[r2SCAN meta-GGA] Sc2MnFe3 (P63/mmc): imaginary part of the interband dielectric function at 3 eV = 15, imaginary part of the interband dielectric function at 5 eV = 7.7
[r2SCAN meta-GGA] Cu15GeZn4 (P4/mmm): imaginary part of the interband dielectric function at 0.5 eV = 78, imaginary part of the interband dielectric function at 0.75 eV = 27, imaginary part of the interband dielectric function at 1 eV = 14, imaginary part of the interband dielectric function at 1.25 eV = 9.8, imaginary part of the interband dielectric function at 1.5 eV = 6.4, imaginary part of the interband dielectric function at 2 eV = 5.7
[r2SCAN meta-GGA] La2P4Pd3Rh (P-4m2): imaginary part of the interband dielectric function at 0.5 eV = 57, imaginary part of the interband dielectric function at 0.75 eV = 48, imaginary part of the interband dielectric function at 1 eV = 34, imaginary part of the interband dielectric function at 1.25 eV = 19, imaginary part of the interband dielectric function at 1.5 eV = 14, imaginary part of the interband dielectric function at 2 eV = 14
[r2SCAN meta-GGA] GaMg3 (Pm-3m): imaginary part of the interband dielectric function at 3 eV = 8.1, imaginary part of the interband dielectric function at 5 eV = 1.3
[r2SCAN meta-GGA] NPPuZn (R-3m): imaginary part of the interband dielectric function at 0.5 eV = 17, imaginary part of the interband dielectric function at 0.75 eV = 19, imaginary part of the interband dielectric function at 1 eV = 16, imaginary part of the interband dielectric function at 1.25 eV = 13, imaginary part of the interband dielectric function at 1.5 eV = 11, imaginary part of the interband dielectric function at 2 eV = 6.9
[r2SCAN meta-GGA] Al6Ba4Sr (P-6m2): imaginary part of the interband dielectric function at 0.5 eV = 37, imaginary part of the interband dielectric function at 0.75 eV = 33, imaginary part of the interband dielectric function at 1 eV = 32, imaginary part of the interband dielectric function at 1.25 eV = 21, imaginary part of the interband dielectric function at 1.5 eV = 15, imaginary part of the interband dielectric function at 2 eV = 16
[r2SCAN meta-GGA] GaNi9Zn2 (P4/mmm): imaginary part of the interband dielectric function at 3 eV = 8.9, imaginary part of the interband dielectric function at 5 eV = 7.2
[r2SCAN meta-GGA] IrPRu (F-43m): imaginary part of the interband dielectric function at 3 eV = 10, imaginary part of the interband dielectric function at 5 eV = 8.8
[r2SCAN+rVV10] Sr4Te5Y (I4/m): imaginary part of the interband dielectric function at 0.5 eV = 2.4, imaginary part of the interband dielectric function at 0.75 eV = 1.7, imaginary part of the interband dielectric function at 1 eV = 0.89, imaginary part of the interband dielectric function at 1.25 eV = 0.61, imaginary part of the interband dielectric function at 1.5 eV = 0.48, imaginary part of the interband dielectric function at 2 eV = 0.33
[r2SCAN meta-GGA] AuBaZn2 (R3m): imaginary part of the interband dielectric function at 0.5 eV = 54, imaginary part of the interband dielectric function at 0.75 eV = 42, imaginary part of the interband dielectric function at 1 eV = 24, imaginary part of the interband dielectric function at 1.25 eV = 15, imaginary part of the interband dielectric function at 1.5 eV = 11, imaginary part of the interband dielectric function at 2 eV = 9.0
[r2SCAN meta-GGA] AcSrZn2 (Fm-3m): imaginary part of the interband dielectric function at 3 eV = 5.5, imaginary part of the interband dielectric function at 5 eV = 3.3
[r2SCAN meta-GGA] Ir2La3RhSn3 (P-62m): imaginary part of the interband dielectric function at 3 eV = 16, imaginary part of the interband dielectric function at 5 eV = 10
[r2SCAN meta-GGA] BaIn6Ni (P4/mmm): imaginary part of the interband dielectric function at 0.5 eV = 60, imaginary part of the interband dielectric function at 0.75 eV = 42, imaginary part of the interband dielectric function at 1 eV = 26, imaginary part of the interband dielectric function at 1.25 eV = 21, imaginary part of the interband dielectric function at 1.5 eV = 23, imaginary part of the interband dielectric function at 2 eV = 28
[r2SCAN meta-GGA] Au4CuGa2Y (R-3m): imaginary part of the interband dielectric function at 0.5 eV = 60, imaginary part of the interband dielectric function at 0.75 eV = 54, imaginary part of the interband dielectric function at 1 eV = 50, imaginary part of the interband dielectric function at 1.25 eV = 40, imaginary part of the interband dielectric function at 1.5 eV = 28, imaginary part of the interband dielectric function at 2 eV = 11
[r2SCAN meta-GGA] In2ScY4 (R-3m): imaginary part of the interband dielectric function at 0.5 eV = 37, imaginary part of the interband dielectric function at 0.75 eV = 32, imaginary part of the interband dielectric function at 1 eV = 23, imaginary part of the interband dielectric function at 1.25 eV = 23, imaginary part of the interband dielectric function at 1.5 eV = 21, imaginary part of the interband dielectric function at 2 eV = 17
[r2SCAN+rVV10] Ag2LaSb2 (Cmcm): imaginary part of the interband dielectric function at 0.5 eV = 40, imaginary part of the interband dielectric function at 0.75 eV = 23, imaginary part of the interband dielectric function at 1 eV = 20, imaginary part of the interband dielectric function at 1.25 eV = 17, imaginary part of the interband dielectric function at 1.5 eV = 16, imaginary part of the interband dielectric function at 2 eV = 17
[r2SCAN+U] BiCoO6Pd (P-31c): imaginary part of the interband dielectric function at 0.5 eV = 6.5, imaginary part of the interband dielectric function at 0.75 eV = 8.8, imaginary part of the interband dielectric function at 1 eV = 11, imaginary part of the interband dielectric function at 1.25 eV = 13, imaginary part of the interband dielectric function at 1.5 eV = 12, imaginary part of the interband dielectric function at 2 eV = 4.4
[r2SCAN meta-GGA] CuHfSi (P4/nmm): imaginary part of the interband dielectric function at 3 eV = 15, imaginary part of the interband dielectric function at 5 eV = 11
[r2SCAN meta-GGA] Ge3Ho3Ru2 (Cmcm): imaginary part of the interband dielectric function at 3 eV = 13, imaginary part of the interband dielectric function at 5 eV = 8.3
[r2SCAN meta-GGA] As3SSc8Te4 (R-3m): imaginary part of the interband dielectric function at 0.5 eV = 24, imaginary part of the interband dielectric function at 0.75 eV = 6.1, imaginary part of the interband dielectric function at 1 eV = 3.2, imaginary part of the interband dielectric function at 1.25 eV = 5.8, imaginary part of the interband dielectric function at 1.5 eV = 12, imaginary part of the interband dielectric function at 2 eV = 8.1
[r2SCAN+rVV10] Bi5GaSr2 (I4mm): imaginary part of the interband dielectric function at 0.5 eV = 79, imaginary part of the interband dielectric function at 0.75 eV = 58, imaginary part of the interband dielectric function at 1 eV = 46, imaginary part of the interband dielectric function at 1.25 eV = 35, imaginary part of the interband dielectric function at 1.5 eV = 28, imaginary part of the interband dielectric function at 2 eV = 20
[r2SCAN meta-GGA] ScCoRhSn (F-43m): imaginary part of the interband dielectric function at 3 eV = 12, imaginary part of the interband dielectric function at 5 eV = 12
[r2SCAN meta-GGA] Ta2VB6 (P6/mmm): imaginary part of the interband dielectric function at 3 eV = 10, imaginary part of the interband dielectric function at 5 eV = 8.8
[r2SCAN meta-GGA] BaIn2 (Imma): imaginary part of the interband dielectric function at 3 eV = 14, imaginary part of the interband dielectric function at 5 eV = 3.8